Calculated properties

[DFT-LDA] MgO in the rock-salt structure with Be occupying 2 of the 16 Mg sites in the cell, one quasi-random cell, (111) film clamped to the lattice of TiN, space group P1, pseudocubic axes a ≤ b ≤ c (remark: not checked against measurements; includes local shifts around the defects): mean Mg polar displacement ⟨u_a⟩ = 0.026 Å, site-averaged Mg polar displacement δ_b = 0.026 Å, polar displacement parallel to c averaged over magnesium sites = 0.011 Å, formal-charge ionic polarization = 19.5 μC cm⁻²
[DFT (PBEsol)] rock-salt MgO with 1 Be for Mg in 16 formula units, (111) film at 0% biaxial strain, space group R3m, pseudocubic axes a ≤ b ≤ c (remark: not checked against measurements; includes local shifts around the defects): mean Mg polar displacement ⟨u_a⟩ = 0.017 Å, site-averaged Mg polar displacement δ_b = 0.017 Å, polar displacement parallel to c averaged over magnesium sites = 0.017 Å, formal-charge ionic polarization = 11.0 μC cm⁻²